Simulation summary

Crystal & Functional & Remark & Share of linked metal-oxygen polyhedra that share a corner [%] & Share of linked metal-oxygen polyhedra that share an edge [%] & Share of linked metal-oxygen polyhedra that share a face [%] \\
\hline
amorphous InGaZnO4 & DFT (r2SCAN) & a learned potential made the glass & 80 & 20 & 0 \\